DFT-r2SCAN run on substitutional Cl on Si sites at the (112)[11̄0] symmetric tilt grain boundary of C11b-WSi₂, solute at the Si site with the most free volume, 1 atom per 0.82 nm² (remark: not checked against measurements) finished: E_seg vs. substitutional solute in bulk WSi₂ (E_seg < 0: segregation favored) = -0.91 eV